Calculated properties

RS-DDH gives TaCs2OBrCl4 (space group I4mm, no. 107) a calculated band gap of 5.1 eV.
r2SCAN predicts that Ga4InP2As3 (space group R3m, no. 160) (biaxial ε_∥ = -1.2%, (0001) plane) has a lowest zone-centre optic mode frequency (negative when imaginary) of 43.33 cm-1.
HSE06 predicts that Sb3Se2 (space group R-3m, no. 166) (-3.6% (0001) biaxial strain, out-of-plane dimension fixed) has a lowest zone-centre optic mode frequency (negative when imaginary) of 42.78 cm-1.
LDA predicts that Zr3HfP2 (space group I4mm, no. 107) has a density of states within about 0.2 eV of the Fermi energy of 0.566 states/eV per atom.
HSE06 gives BaVNiP2 (space group I-4m2) a density of states within about 0.2 eV of the Fermi energy of 0.177 states/eV per atom, a spin polarisation of the electronic states near the Fermi level of 51.75 % and a largest on-site spin moment of 1.687 μ_B.
PBEsol gives NiAlPr2O6 (space group R-3, no. 148) (remark: doubtful: the cell and its end members may not have kept one structure) a ΔH_mix relative to PrNiO3 (R-3c) and PrAlO3 (R-3c) of 33.26 meV per atom.
r²SCAN+SOC gives LaY2Cu (space group P4mm) an enthalpy of formation of 0.0 eV per atom.
LDA gives HfMoS3Te (space group P3m1) a cell volume per atom of 20 Å3/atom.
PBEsol gives CuAuZn2 (space group P4/mmm, no. 123) (keeping the Pt2AuCu lattice) a basal-plane ρλ of 7.946 10⁻¹⁶ Ω m² and a ρλ product along [001] of 8.944 10⁻¹⁶ Ω m².
RPA@r²SCAN gives AlB2-type YB2 (space group P6/mmm) an enthalpy of formation of -0.7 eV per atom.
MACE-MPA-0 (machine-learned potential) predicts that Au2HfMgSi2 (space group P-6m2, no. 187) has an enthalpy of formation of -0.5 eV per atom.
r²SCAN50 gives Mg4SSeTe2 (space group Amm2, no. 38) a calculated lowest direct band-gap energy E_dir of 4.965 eV.
PET-OMAD-S+D3(BJ) (machine-learned potential) gives gamma-H4NBr (space group P4/nmm, no. 129) a lowest zone-centre optic mode frequency (negative when imaginary) of 67.37 cm-1.
r2SCAN gives InRu2Y3 (space group P4/mmm, no. 123) (biaxial ε_∥ = +1%, (110) plane) a lowest zone-centre optic mode frequency (negative when imaginary) of 62.24 cm-1.
HSE06+D3(BJ) gives ThCaIBr5 (space group P1, no. 1) a G_H of 9.65 GPa, a Young's modulus (Voigt–Reuss–Hill average) of 24.61 GPa, an ω_max(Γ) of the simulation cell of 222.1 cm-1, a ΔH_mix relative to CaThI6 (C2/m) and CaThBr6 (C2/m) of 1.848 meV per atom and a ν_H of 0.275.
r2SCAN predicts that HfBi2CaO6 (space group R3, no. 146) (remark: doubtful) has a direction-averaged hole mass m_h (harmonic mean) of 3.066 m₀.